Computed values

Ru substituting for Ir (11-fold site) in Mg2Ta2Ir3 in R-3m (1 in 12) was studied in GGA-PBEsol, where its D(E) averaged from about 0.4 eV below to about 0.4 eV above EF equals 0.394 states/eV per atom.
Within r²SCAN, the K_Ta defect in θ-tantalum mononitride in No. 187 (1 in 18) is found to have an energy of substitution of 7.46 eV.
The (001) surface plane of tetragonal Sr5O4 in No. 87 (10.4 Å film) was studied in r²SCAN+D3(BJ)-ATM, where its CBM depth below vacuum equals 1.83 eV.
Within r²SCAN, the Pt_Au defect in monoclinic Sr8RhAu2 in No. 12 (1 in 6) is found to have a lattice constant a of 13.33 angstrom, a lattice constant b of 9.630 angstrom, a c lattice constant of 7.353 angstrom, a doped-site bond distance d_avg, averaged over the 7 nearest neighbours of 3.162 angstrom and a relative change in volume per atom of -0.978 %.